First-principles data

1. monoclinic hafnium dioxide, Rh_{Hf} defect, charge 0, spin 1/2, about C1 symmetry, nucleus: Hf with 7 O at 2.04 to 2.25 Å, 3.85 Å from the atom with the most spin: PBEsol on HSE06 geometries spin-up minus spin-down electron count in the atom's Voronoi cell 0.006 electrons